Simulation summary

DD-PBE0 on HSE06 geometries predicts that N on O's site next to N on O's site in hexagonal La2O3 (space group P-3m1) (charge +3, spin 1/2, on the O site with 4 La at a mean 2.39 Å and the O site with 4 La at a mean 2.39 Å, about Ci symmetry, nucleus: La with 6 O at 2.35 to 3.04 Å and 2 N at 2.58 to 2.61 Å, 2.58 Å from the atom with the most spin, mean of 2 alike) (remark: the isotropic part lacks core polarization) has an A$_{iso}$(¹³⁹La) of -42.0 MHz and an anisotropic HF constant b of ¹³⁹La (defined by A∥ = a + 2b) of 8.69 MHz.